According to r2SCAN molecular dynamics, one impact of a neutral 25 eV H atom on structurally reorganized variant of NH<sub>2</sub>- and NH-bearing amorphous Si<sub>3</sub>N<sub>4</sub> (incident along the normal, aimed at a point 0.1 Å from the highest Si atom, on a line that passes 0.60 Å from H 0.7 Å above the top and 0.66 Å from N at the top, slab at 0 K, depths below the host's highest atom, negative above it) (remark: one trajectory, not a mean; a learned potential made the glass) has a projectile nearest-neighbour distance after 22.2 fs of 2.99 Å.